Calculated properties

| Compound | Space group | Case | Method | Mean nearest-neighbour (NN) spacing [Å] | Slab thickness between the outermost nuclei [Å] | Closest atom–atom distance [Å] |
|---|---|---|---|---|---|---|
| CaGa2P2(11-20) surface | P63/mmc | 5.8-Å-thick slab | DFT-PBE | 2.436 | 4.065 | 2.277 |
| MnFeGaBi(100) surface | Pmn21 | 6.2-Å-thick slab | DFT-PBEsol | 2.532 | 4.752 | 2.440 |
| vacancy-ordered double perovskite cesium hexabromoplatinate(110) surface | - | 11.3-Å-thick slab | DFT-r2SCAN | 2.768 | 11.07 | 2.481 |
| orthorhombic copper diselenide(010) surface | - | 12.2-Å-thick slab | DFT-PBEsol | 2.410 | 10.81 | 2.371 |